| crystal | space group | case | theory | surface energy [J/m2] |
|---|---|---|---|---|
| monoclinic Co5Pd2(100) | C2/m, No. 12 | 8.4 Å thick | GGA-PBEsol | 2.39 |